Computed values

tetragonal Ta$_{2}$VMo (P4/mmm, tetragonal) by r2SCAN → density of electronic states at ε$_{F}$ 0.98 per eV per atom
rhombohedral Sc$_{4}$Ir$_{3}$Pt (R-3m, rhombohedral) by r2SCAN → density of electronic states at ε$_{F}$ 0.53 per eV per atom
orthorhombic BiCr$_{2}$WO$_{8}$ (Cmmm, orthorhombic) by r2SCAN+U → density of electronic states at ε$_{F}$ 0.091 per eV per atom
Zr4Nb3 (P21/m) by r2SCAN → density of electronic states at ε$_{F}$ 1.34 per eV per atom
orthorhombic Nb$_{2}$Au$_{2}$Al (Cmmm, orthorhombic) by r2SCAN → density of electronic states at ε$_{F}$ 0.72 per eV per atom
hexagonal Sr$_{3}$Si$_{5}$ (P-62m, hexagonal) by r2SCAN → density of electronic states at ε$_{F}$ 0.35 per eV per atom
cubic Zr$_{6}$AgIn (Pm-3, cubic) by r2SCAN → density of electronic states at ε$_{F}$ 0.94 per eV per atom
Ho2Sb5 (P21/m) by r2SCAN+rVV10 → density of electronic states at ε$_{F}$ 0.24 per eV per atom